Calculated properties

compound, case, method, remark, "highest defect-mode frequency in the harmonic, fixed-host approximation [cm⁻¹]", Bader charge on that Cl atom [e]
Cl on O's site in amorphous InGaZnO4 of low density (5.24 g/cm³), "charge +1, as a chloride ion, with Cl bonded to Ga at 2.27 Å, Zn at 2.69 Å", DFT (r2SCAN), a learned potential made the glass, 284, -0.65